DFT results

ZrCl4 on NH-terminated TiN(111), with 1 ML NH in the next-layer N sites, coverage 1.08 per nm², intact by rev-vdW-DF2 (remark: an idealized termination) => shortest Zr(adsorbate)-N(surface) bond length 2.31 Å